DFT results

Task: estimate the r²SCAN+U result for VMg$_2$CaF$_8$ in Cmmm (T/K = 600).
Answer: 50% thermal conductivity accumulation frequency at 100 nm grain size 120 cm-1 and 90% thermal conductivity accumulation frequency at 100 nm grain size 299 cm-1